With DD-PBE0 on HSE06 geometries, we obtain for the Fe_Si defect in 3C-SiC (F-43m) (3C polytype, charge 0, spin 2, about C3v symmetry, nucleus: C with 3 Si at 1.86 to 1.89 Å and 1 Fe at 1.97 Å, 1.97 Å from the atom with the most spin, mean of 3 alike) (remark: may be spin-contaminated) an isotropic ¹³C hyperfine coupling a of 3.69 MHz, an axial ¹³C hyperfine coupling b (A∥ = a + 2b) of 3.53 MHz and a net spin on the atom (in its Voronoi cell) of 0.132 electrons. With PBEsol on HSE06 geometries, we obtain for Mg_C-V_C in diamond (C) (charge -3, spin 1/2, about Ci symmetry, nucleus: C with 3 C at 1.49 to 1.51 Å and 1 Mg at 2.07 Å, with the most spin, mean of 2 alike) (remark: not a gapped ground state in this method) an isotropic ¹³C hyperfine coupling a of 53.0 MHz, an axial ¹³C hyperfine coupling b (A∥ = a + 2b) of 17.2 MHz and a net spin on the atom (in its Voronoi cell) of 0.154 electrons.